Calculated properties

| crystal | system | theory | remark | result |
|---|---|---|---|---|
| wurtzite AlN | Mg$_{Al}$-Hf$_{Al}$, charge 0, atom: Hf with 5 N at 1.98 to 2.92 Å, part of the defect | r2SCAN | - | ground-state q$_{Bader}$(Hf) 2.22 e |
| fluorinated monoclinic HfO$_2$($\bar{1}$11) surface (18.3 F/nm²) | surface Hf atom (bonded to 4 F and 4 O; 2.2 Å below the adsorbate-free surface's top heavy atom) beside intact adsorbed SiH2(NHtBu)2, coverage 0.76 per nm² | r2SCAN on r2SCAN+rVV10 geometries | the surface is metastable, as it has a lower form; a bond of the surface opens; less sure, as electrons probably drifted into a level that the hole pulls down | Bader atomic charge q(Hf) in the core-hole final state, hole charge counted 2.83 e |
| pristine C54 TiSi$_2$(001) | Hf atom (bonded to 4 N, and to 2 Si of the surface) of intact adsorbed Hf(NEtMe)4, coverage 0.64 per nm² | r2SCAN on r2SCAN+rVV10 geometries | the thin slab distorts; the surface is metastable, as it has a lower form | Bader atomic charge q(Hf) in the electronic ground state 2.22 e; Bader atomic charge q(Hf) in the core-hole final state, hole charge counted 1.97 e; Bader electrons gained by the adsorbate upon core-hole creation (overestimates the charge transfer) 1.00 |